DFT results

We ran r2SCAN+rVV10 and r2SCAN on In3AsSe3 [Cm] and found that its strongest infrared line wavenumber is 200 1/cm, its integrated molar absorption coefficient of the strongest IR band is 209 km/mol, its combined IR intensity of all vibrational modes is 1269 km/mol and its ω_LO,max is 253 1/cm.
We ran r2SCAN + spin-orbit coupling on AgPt2S4 [P2/m] (remark: The undoped crystal's own electrons and holes change the coefficient by 10 μV/K or more up to 10¹⁸ per cm³ at 600 K and up to 10¹⁹ at 900 K, and the second set's often at heavier doping and lower temperature too. Those values, of which some even have their sign reversed, hang on the gap, and on giving electrons and holes the same relaxation time. r2SCAN usually makes a gap too narrow. HSE06 gives these bands a gap of 1.12 eV) and found that its relaxation-time-normalized conductivity at room temperature (undoped, third-highest principal value) is 0.00016 ×10¹⁸ per Ω m s, its relaxation-time-normalized conductivity at 600 K (undoped, third-highest principal value) is 0.048 ×10¹⁸ per Ω m s and its relaxation-time-normalized conductivity at 900 K (undoped, third-highest principal value) is 0.42 ×10¹⁸ per Ω m s.
When Mg3Ir [P63cm] is calculated with PBEsol + spin-orbit coupling, the ρ_a(300 K) is 14 micro-ohm cm and the c-axis resistivity at room temperature is 16 micro-ohm cm.
When Ti2Ir3In2 [R-3m] is calculated with DFT (r2SCAN), the ħω_p,a is 3.5 eV and the ħω_p,c is 4.0 eV.